compound; symmetry; system; theory; remark; result; experiment
CrMo₂VO₆; R3; under 2 GPa pressure; GGA-PBEsol; -; electronic density of states near the Fermi level (within about 0.2 eV) 0.447 states/eV per atom; -
AgTiMg₄; P4/mmm; with the lattice vectors of Mg₄ScAg; GGA-PBEsol; -; computed energy gap 0.00 eV; -
Zn₆S₅Te; P3m1; -; MS2; -; computed energy gap 0.46 eV; -
Ta₂S₅; C2/m; -; HSE06 hybrid DFT; -; computed minimum direct band gap 0.736 eV; -
ordered W₀.₅Mo₀.₅O₃; R3m; under 8 GPa pressure; HSE06 hybrid DFT; without LO-TO splitting; top zone-centre optical mode 1141 1/cm; -
In₃SeS; P2/m; -; optB88-vdW; -; computed energy gap 0.00 eV; -
Po₃SeS₅; P1; -; HSE06+D3(BJ); -; "harmonic mean of the directional hole effective masses 0.237 mₑ; highest Γ-point phonon frequency of the simulation cell 457.8 1/cm; enthalpy of mixing ΔH_mix from the C2/m end members PoSe₂ and PoS₂ 4.781 meV atom⁻¹"; -
Pd₆GeSi₂; P6̄; -; SevenNet-l3i5 (machine-learned potential); without LO-TO splitting; top zone-centre optical mode 343 1/cm; -
SnGaCa₂; P4/mmm; -; r2SCAN meta-GGA; -; ΔHf -0.57 eV/atom; -
δ-CuTi; -; -; r2SCAN meta-GGA; -; highest Γ-point phonon frequency of the simulation cell 295.3 1/cm; -
Cu₂PS₄; I4̄2m; biaxial ε∥ = -1.2%, (001) plane; SevenNet-l3i5 (machine-learned potential); without LO-TO splitting; top zone-centre optical mode 471 1/cm; -
ZnO; P3m1; -; GGA-PBEsol; doubtful; static dielectric constant 10.6; ZnO (P63mc): static permittivity = 9 (300 K, bulk)